r2SCAN+rVV10 predicts that B3-type AlN with Gd at 41.7% cation-site occupancy (σ = 0, single SQS configuration, Al<sub>28</sub>Gd<sub>20</sub>N<sub>48</sub>) (remark: not checked against measurements) has an energy relative to the wurtzite phase of 80.4 meV per formula unit.
r2SCAN predicts that rock salt AlN with B on 8.33% of the cation sites (stress-free, one quasi-random Al44B4N48 cell) (remark: the same calculation in r2SCAN+rVV10 missed its lab check) has an energy relative to the wurtzite phase of 410.6 meV per formula unit.